{"formula": "freestanding 6-cation-layer (-201) slab cleaved from bulk C2/m β-Ga₂O₃", "case": "indexed on a 12.2 × 3.0 × 5.8 Å cell, 2×1 cell, with 2 × (O replaced by 2 F) on each face per 45 Å² cell", "xc": "r2SCAN+rVV10", "remark": "not checked against measurements", "surface stress component parallel to the 6.08 Å lattice vector (positive = tensile) [N/m]": 3.80, "surface stress component perpendicular to the 6.08 Å axis (positive in tension) [N/m]": 0.79, "absolute value of the shear surface stress τxy with x parallel to the 6.08 Å lattice vector [N/m]": 0.01}